First-principles data

crystal, symmetry, theory, result
tetragonal Ta2CaRb2O7, I4/mmm, DFT (r2SCAN), nearest neighbours (Ta–O) 1.86 Å; nearest neighbours (Ca–O) 2.71 Å; nearest neighbours (Rb–O) 2.85 Å
Li4OCl2, I4/mmm, DFT (r2SCAN), formation energy -2.02 eV per atom